First-principles data

Task: estimate the RPBE ΔSCF on r2SCAN+rVV10 geometries result for a surface W atom (bonded to H and 10 W; level with the adsorbate-free surface's top heavy atom; one of 3 alike) beside adsorbed atomic H on bare W(110) surface (θ = 0.88 nm⁻²) (remark: its lab check passed, but had no case like this).
Answer: W 4f7/2 core-level binding energy relative to EF (calibrated against one experimental peak) 31.23 eV and W 4f7/2 binding energy shift relative to the substrate peak -0.16 eV